tetragonal SnSe (I4/mmm) by rev-vdW-DF2 → reflectance R at λ = 589 nm 58.20 %, optical constant k at λ = 589 nm 3.503, real refractive index (193 nm) 1.335, optical constant k at λ = 193 nm 1.447; vs expt.: SnSe (Pnma): refractive index = 3.8 (at 589 nm)
AlB2-type TaB2 by LDA → reflectance R at λ = 589 nm 69.38 %, real refractive index (589 nm) 2.123, optical constant k at λ = 589 nm 4.240, real refractive index (193 nm) 2.221, optical constant k at λ = 193 nm 2.015
orthorhombic Ag2HgSnS2Se2 (Fmm2) by TM → reflectance R at λ = 589 nm 27.31 %, real refractive index (589 nm) 2.920, real refractive index (193 nm) 2.100, optical constant k at λ = 193 nm 1.816
tetragonal TaW5Mo4 (P4/mmm) by rSCAN → reflectance R at λ = 589 nm 57.56 %, real refractive index (589 nm) 3.633, optical constant k at λ = 589 nm 3.575, real refractive index (193 nm) 1.170, optical constant k at λ = 193 nm 3.380
W3CrO12 (I4mm), on the lattice of W3MoO12 by r2SCAN → reflectance R at λ = 589 nm 27.93 %, real refractive index (589 nm) 2.671, real refractive index (193 nm) 1.027, optical constant k at λ = 193 nm 1.563
tetragonal RbGeO (I4/mmm) by mTASK → reflectance R at λ = 589 nm 74.03 %, real refractive index (589 nm) 0.822, optical constant k at λ = 589 nm 3.057, real refractive index (193 nm) 1.725, optical constant k at λ = 193 nm 0.447
monoclinic ordered In0.75Ga0.25P0.75Sb0.25 (Cm) by r2SCAN → reflectance R at λ = 589 nm 36.97 %, real refractive index (589 nm) 3.970, optical constant k at λ = 589 nm 0.702, real refractive index (193 nm) 1.144, optical constant k at λ = 193 nm 2.496
orthorhombic AgInS (Ima2) by r2SCAN+D3(BJ) → reflectance R at λ = 589 nm 40.68 %, real refractive index (589 nm) 3.212, optical constant k at λ = 589 nm 1.980, real refractive index (193 nm) 1.423, optical constant k at λ = 193 nm 1.692
monoclinic W5Mo7 (P2/m), -2% isotropic strain within the (001) plane by PBEsol → reflectance R at λ = 589 nm 60.25 %, optical constant k at λ = 589 nm 3.905, real refractive index (193 nm) 1.101, optical constant k at λ = 193 nm 3.487
Ruddlesden-Popper Ba2SnO4 (I4/mmm), under 3 GPa pressure by HSE06+BSE → reflectance R at λ = 589 nm 12.21 %, real refractive index (589 nm) 2.074
rhombohedral CaFeBi2O6 (R3) by LAK → reflectance R at λ = 589 nm 24.37 %, real refractive index (589 nm) 2.872, optical constant k at λ = 589 nm 0.445, real refractive index (193 nm) 2.061, optical constant k at λ = 193 nm 1.844
tetragonal Sc5IrIn4 (P4/mmm), -0.5% isotropic strain within the (001) plane by SCAN+rVV10 → reflectance R at λ = 589 nm 51.00 %, real refractive index (589 nm) 3.302, optical constant k at λ = 589 nm 2.906, real refractive index (193 nm) 0.803, optical constant k at λ = 193 nm 2.370
RhSi (C2/m) by PBEsol → reflectance R at λ = 589 nm 48.43 %, real refractive index (589 nm) 4.180, optical constant k at λ = 589 nm 2.364, real refractive index (193 nm) 2.440, optical constant k at λ = 193 nm 2.247
Lu3ScSb4 (Pm-3m), +1.5% uniaxial strain along [111] by PBEsol → reflectance R at λ = 589 nm 44.56 %, real refractive index (589 nm) 3.584, real refractive index (193 nm) 1.520, optical constant k at λ = 193 nm 2.114
trigonal In6P3BiSb2 (P3m1) by r2SCAN → reflectance R at λ = 589 nm 38.06 %, real refractive index (589 nm) 3.767, optical constant k at λ = 589 nm 1.266, real refractive index (193 nm) 0.974, optical constant k at λ = 193 nm 2.256
tetragonal NbFeGa5 (P4/mmm), in the ZrFeGa5 lattice by r2SCAN → reflectance R at λ = 589 nm 48.68 %, real refractive index (589 nm) 3.112, optical constant k at λ = 589 nm 2.711, real refractive index (193 nm) 1.226, optical constant k at λ = 193 nm 3.058
SrP3 (C2/m), at 2 GPa by PBEsol → reflectance R at λ = 589 nm 40.61 %, real refractive index (589 nm) 4.179, optical constant k at λ = 589 nm 1.151, real refractive index (193 nm) 1.761, optical constant k at λ = 193 nm 2.502
orthorhombic In4NAs3 (Pmm2), in the In4NP3 lattice by r2SCAN → reflectance R at λ = 589 nm 31.81 %, real refractive index (589 nm) 3.444, optical constant k at λ = 589 nm 0.674, real refractive index (193 nm) 1.694, optical constant k at λ = 193 nm 2.422
cubic TiAg3 (Fm-3m) by LDA → reflectance R at λ = 589 nm 45.42 %, real refractive index (589 nm) 2.956, optical constant k at λ = 589 nm 2.452, real refractive index (193 nm) 1.252, optical constant k at λ = 193 nm 1.959
tetragonal YCoIn5 (P4/mmm), ε = +2.4% along [001], all other strain components zero by PBEsol → reflectance R at λ = 589 nm 66.03 %, real refractive index (589 nm) 3.672, optical constant k at λ = 589 nm 4.627, real refractive index (193 nm) 0.711, optical constant k at λ = 193 nm 2.266
orthorhombic Nb6Cr2Sn (Imm2), -1.5% isotropic strain within the (001) plane by r2SCAN → reflectance R at λ = 589 nm 61.50 %, real refractive index (589 nm) 3.586, optical constant k at λ = 589 nm 4.028, real refractive index (193 nm) 1.198, optical constant k at λ = 193 nm 2.869
tetragonal BaIrPb (P4/nmm), under 4 GPa pressure by r2SCAN → reflectance R at λ = 589 nm 51.50 %, real refractive index (589 nm) 2.913, optical constant k at λ = 589 nm 2.952, real refractive index (193 nm) 1.802, optical constant k at λ = 193 nm 2.032
hexagonal Nb4PbGaC2 (P-6m2) by TPSS → reflectance R at λ = 589 nm 51.11 %, real refractive index (589 nm) 3.554, optical constant k at λ = 589 nm 2.888, real refractive index (193 nm) 1.823, optical constant k at λ = 193 nm 2.562
monoclinic AgVO3 (C2/m), in the AgTaO3 lattice by PBEsol (remark: doubtful: two programs disagree under PBEsol) → reflectance R at λ = 589 nm 27.88 %, optical constant k at λ = 193 nm 1.479